Calculated properties

[r²SCAN+rVV10] CsPbBiBr₆ (space group P2₁): net magnetization = 0.0 μ_B/atom